When the (Ca_{Hf} + Ti_{Hf}) complex in monoclinic hafnium oxide (charge -1, spin 1/2, about C1 symmetry, nucleus: Hf with 7 O at 2.04 to 2.21 Å, 2.17 Å from the atom with the most spin) is calculated with PBEsol on HSE06 geometries (remark: this charge is never the stable one; the isotropic part lacks core polarization), the A_iso(¹⁷⁷Hf) is -9.25 MHz and the dipolar ¹⁷⁷Hf hyperfine coupling constant T (A∥ = a_iso + 2T) is -0.39 MHz.